{"compound": "amorphous 5:1:3 indium-gallium-zinc oxide", "system": "H atom (of a hydroxyl; nearest O at 1.082 and 1.38 Å; its O has Ga at 1.95 Å (which has 4 O), Zn at 1.96 Å (4 O), In at 2.43 Å (5 O)) at interstitial H (charge -1; as a hydroxyl; nearest metals Zn at 2.4 Å, Ga at 2.5 Å, In at 2.6 Å, In at 2.7 Å and In at 2.8 Å)", "method": "r2SCAN meta-GGA", "remark": "such values missed their lab check, which had only other elements; a learned potential made the glass; metals trap two of the electrons, and in HSE06 such forms are almost never as stable as charge +1", "²H C_Q [MHz]": 0.066, "ηQ": 0.14}
{"compound": "amorphous InGaZnO4 (a-InGaZnO4)", "system": "H atom (of a hydroxyl; nearest O at 0.963 and 2.54 Å; its O has In at 2.12 Å (which has 6 O), In at 2.13 Å (6 O)) at interstitial H (charge +1; as a hydroxyl; nearest metals In at 2.6 Å, In at 2.7 Å, Ga at 3.0 Å, Ga at 3.0 Å and Zn at 3.4 Å)", "method": "HSE06 on r2SCAN geometries", "remark": "such values missed their lab check, which had only other elements; a learned potential made the glass", "²H C_Q [MHz]": 0.313, "ηQ": 0.06}
{"compound": "amorphous 3:1:2 indium-gallium-zinc oxide", "system": "H atom (of a hydroxyl; nearest O at 0.998 and 1.67 Å; its O has Zn at 1.97 Å (which has 5 O), In at 2.31 Å (5 O), In at 2.34 Å (5 O)) at interstitial H (charge +1; as a hydroxyl; nearest metals Zn at 2.3 Å, Zn at 2.3 Å, In at 2.6 Å, In at 2.9 Å and In at 3.0 Å)", "method": "HSE06 on r2SCAN geometries", "remark": "such values missed their lab check, which had only other elements; a learned potential made the glass", "²H C_Q [MHz]": 0.199, "ηQ": 0.09}
{"compound": "amorphous 4:2:3 indium-gallium-zinc oxide", "system": "H atom (of a hydroxyl; nearest O at 0.970 and 2.30 Å; its O has Zn at 2.02 Å (which has 4 O), In at 2.29 Å (6 O), Zn at 2.32 Å (5 O)) at interstitial H (charge +1; as a hydroxyl; nearest metals Zn at 2.3 Å, Zn at 2.6 Å, Zn at 2.7 Å, In at 2.8 Å and In at 2.8 Å)", "method": "r2SCAN meta-GGA", "remark": "such values missed their lab check, which had only other elements; a learned potential made the glass", "²H C_Q [MHz]": 0.291, "ηQ": 0.08}
{"compound": "amorphous Ga-Zn oxide (Ga:Zn = 5:1)", "system": "H atom (neighbours Ga at 1.57 Å (which has 3 O), Ga at 2.10 Å (4 O); nearest O at 2.46 and 2.71 Å) at interstitial H (charge -1; as H on metal; nearest metals Ga at 1.6 Å, Ga at 2.1 Å, Ga at 3.0 Å, Ga at 3.1 Å and Zn at 3.3 Å)", "method": "HSE06 on r2SCAN geometries", "remark": "such values missed their lab check, which had only other elements; a learned potential made the glass; usually not the lowest form at this charge; includes a lasting rearrangement of the glass", "²H C_Q [MHz]": 0.074, "ηQ": 0.26}
{"compound": "amorphous 1:3:2 indium-gallium-zinc oxide", "system": "H atom (neighbours Ga at 1.62 Å (which has 3 O), Zn at 2.16 Å (5 O), Zn at 2.18 Å (4 O); nearest O at 2.56 and 2.59 Å) at an O vacancy holding one H (charge +1; as H on metal; the missing O was bonded to 1 Ga and 3 Zn; nearest metals Ga at 1.7 Å, Zn at 2.1 Å, Zn at 2.1 Å, Zn at 2.3 Å and Ga at 3.0 Å)", "method": "LAK on r2SCAN geometries", "remark": "such values missed their lab check, which had only other elements; a learned potential made the glass", "²H C_Q [MHz]": 0.060, "ηQ": 0.12}
{"compound": "amorphous 5:1:6 indium-gallium-zinc oxide", "system": "H atom (neighbours Zn at 1.66 Å (which has 3 O), Zn at 1.72 Å (3 O); nearest O at 2.71 and 2.72 Å) at interstitial H (charge -1; as H on metal; nearest metals Zn at 1.7 Å, Zn at 1.7 Å, Ga at 2.8 Å, Zn at 3.0 Å and In at 3.1 Å)", "method": "LAK on r2SCAN geometries", "remark": "such values missed their lab check, which had only other elements; a learned potential made the glass; usually not the lowest form at this charge", "²H C_Q [MHz]": 0.060, "ηQ": 0.38}
{"compound": "amorphous oxide of In and Zn in the atomic ratio 1:1", "system": "H atom (of a hydroxyl; nearest O at 0.970 and 2.49 Å; its O has Zn at 2.04 Å (which has 4 O), Zn at 2.05 Å (4 O), In at 2.24 Å (6 O)) at interstitial H (charge +1; as a hydroxyl; nearest metals Zn at 2.5 Å, Zn at 2.5 Å, In at 2.8 Å, In at 2.9 Å and In at 3.1 Å)", "method": "LAK on r2SCAN geometries", "remark": "such values missed their lab check, which had only other elements; a learned potential made the glass", "²H C_Q [MHz]": 0.286, "ηQ": 0.03}
{"compound": "amorphous oxide of In and Ga in the atomic ratio 2:1", "system": "H atom (of a hydroxyl; nearest O at 1.007 and 1.62 Å; its O has In at 2.17 Å (which has 6 O), In at 2.21 Å (6 O), In at 2.34 Å (6 O)) at interstitial H (charge -1; as a hydroxyl; nearest metals In at 2.4 Å, In at 2.6 Å, In at 2.7 Å, In at 2.8 Å and Ga at 3.1 Å)", "method": "LAK on r2SCAN geometries", "remark": "such values missed their lab check, which had only other elements; a learned potential made the glass; metals trap two of the electrons, and in HSE06 such forms are almost never as stable as charge +1", "²H C_Q [MHz]": 0.177, "ηQ": 0.08}
{"compound": "amorphous 1:1:4 indium-gallium-zinc oxide", "system": "H atom (of a hydroxyl; nearest O at 0.998 and 1.59 Å; its O has Zn at 2.07 Å (which has 4 O), In at 2.22 Å (5 O)) at interstitial H (charge +1; as a hydroxyl; nearest metals Zn at 2.5 Å, In at 2.6 Å, Ga at 2.7 Å, In at 2.8 Å and Zn at 2.9 Å)", "method": "r2SCAN meta-GGA", "remark": "such values missed their lab check, which had only other elements; a learned potential made the glass", "²H C_Q [MHz]": 0.192, "ηQ": 0.09}
{"compound": "amorphous 2:3:1 indium-gallium-zinc oxide", "system": "H atom (neighbours Ga at 1.78 Å (which has 5 O), In at 1.99 Å (5 O); nearest O at 2.46 and 2.48 Å) at interstitial H (charge -1; as H on metal; nearest metals Ga at 1.8 Å, In at 2.0 Å, Ga at 2.8 Å, Ga at 3.0 Å and Ga at 3.2 Å)", "method": "LAK on r2SCAN geometries", "remark": "such values missed their lab check, which had only other elements; a learned potential made the glass; usually not the lowest form at this charge", "²H C_Q [MHz]": 0.032, "ηQ": 0.68}
{"compound": "amorphous oxide of In and Zn in the atomic ratio 1:2", "system": "H atom (neighbours Zn at 1.78 Å (which has 3 O), In at 1.93 Å (4 O), In at 2.17 Å (5 O); nearest O at 2.75 and 2.77 Å) at an O vacancy holding two H (charge 0; as two H on metals; the missing O was bonded to 2 In and 2 Zn; nearest metals Zn at 1.9 Å, In at 2.1 Å, In at 2.2 Å, Zn at 3.0 Å and Zn at 3.3 Å)", "method": "LAK on r2SCAN geometries", "remark": "such values missed their lab check, which had only other elements; a learned potential made the glass", "²H C_Q [MHz]": 0.043, "ηQ": 0.85}